Calculated properties

At the r2SCAN molecular dynamics level, the recoil ejection of Ru from the surface of O/Ru(0001) at a coverage of 4.0 atoms/nm² (kick along the outward normal to the Ru atom, which has 9 Ru-Ru and 1 Ru-O bonds to the surface and lies 1.13 Å below the highest atom, 0.76 nm² cell at 0 K, one trajectory after a recoil of 9.804 eV) shows a force on Ru at 127.15 fs (positive back toward the surface) of 1.08 eV/Å and a force on Ru at 163.15 fs (positive back toward the surface) of 0.46 eV/Å.